Computed values

Q: What does PBEsol give for the (010) face of brookite (titania) (thickness t = 13.8 Å)?
A: The electron affinity χ is 5.5 eV.
As measured, TiO2 (phase not stated) has an electron affinity of 4.1 eV (from conduction band minimum versus vacuum).

Task: estimate the PBE result for FeMoPSb [Pm].
Answer: E_f -0.1 eV/atom

Q: What does PBEsol give for CsB3H3 [Fm-3m]?
A: The maximum zone-centre phonon frequency ω_max of the modelled cell is 2495 cm-1.

Q: What does PBEsol give for MgHfTiO5 [Amm2]?
A: The lattice parameter a is 10.16 Å, the length of lattice vector b is 3.854 Å, the unit-cell parameter c is 9.980 Å, the ρ_calc is 5.620 g/cm3, the mean NN distance is 1.952 Å and the mean Ti–neighbor distance (6 nearest neighbors) is 1.993 Å.

Task: estimate the r2SCAN result for the (100) face of RbCuTe [P4/nmm] (thickness t = 11.8 Å) (remark: doubtful: it includes the strain energy of another functional's geometry).
Answer: specific surface energy 0.2 J m-2

Task: estimate the LDA result for the (110) face of RuTi [Pm-3m] (thickness t = 8.6 Å).
Answer: mean NN distance 2.553 Å, distance between the top and bottom atomic planes of the slab 6.413 Å and smallest interatomic separation 2.487 Å

Q: What does PBE0@PBE give for rubidium fluorosulfite [P2_1/m]?
A: The calculated electronic band gap is 6.5 eV.

Task: estimate the PET-OMat-S (machine-learned potential) result for a neutral iron vacancy (VFe) in PbO-type iron(II) telluride (32-atom supercell, Te-rich conditions) (remark: doubtful: it includes the strain energy of another functional's geometry).
Answer: defect formation energy 0.8 eV

Task: estimate the PBE+D3(BJ) result for a neutral sulfur vacancy (VS) (site 3 of 7) in ordered WSe0.25S1.75 [Cm] (24-atom cell, μ_i = μ_i(pure element)).
Answer: defect formation energy 3.5 eV

Q: What does PBE give for Hf2ZrCN2 [Imm2]?
A: The lattice parameter a is 3.250 Å, the length of lattice vector b is 4.586 Å and the unit-cell parameter c is 9.769 Å.

Q: What does PBE give for In2ScGaAl2N6 [Cm]?
A: The mean Ga–neighbor distance (4 nearest neighbors) is 2.021 Å and the mean Sc–neighbor distance (4 nearest neighbors) is 2.108 Å.

Task: estimate the r2SCAN result for the (11-20) face of aluminum oxide [R3m] (thickness t = 10.6 Å).
Answer: valence band maximum below the vacuum level 7.0 eV